1. orthorhombic TiWAl₄ (Amm2, no. 38): PBEsol N(E) within ~0.2 eV of EF 0.600 states/eV per atom